Computed values

| formula | symmetry | method | atomic volume [Å³/atom] |
|---|---|---|---|
| CrSrO3 | #123 | r2SCAN meta-GGA | 11 |
| AuPd2Y7 | #36 | r2SCAN meta-GGA | 28 |
| HgCuTeI | #33 | r2SCAN+rVV10 | 31 |
| Si2AsH4 | #148 | r2SCAN meta-GGA | 34 |
| Cs2MgSiS4 | Fddd | HSE06 hybrid DFT | 33 |
| Zr9Si7O32 | I-42m | r2SCAN meta-GGA | 11 |
| W2K3O7 | #139 | r2SCAN meta-GGA | 14 |
| Al3CuNb2 | #166 | r2SCAN meta-GGA | 15 |
| K3Sr5Ge4Ta4O24 | R-3m | r2SCAN meta-GGA | 12 |
| Y3InS | Pnma | r2SCAN+rVV10 | 26 |
| Si4BC4P | #160 | r2SCAN meta-GGA | 11 |
| SnCa4S5 | #12 | r2SCAN meta-GGA | 24 |
| GaAlP2 | I-42d | r2SCAN meta-GGA | 20 |
| Ca2BaCsSiAs | #129 | r2SCAN meta-GGA | 35 |
| SnYBaP3 | #63 | r2SCAN+rVV10 | 27 |
| Be9C3N2 | #58 | r2SCANh | 7 |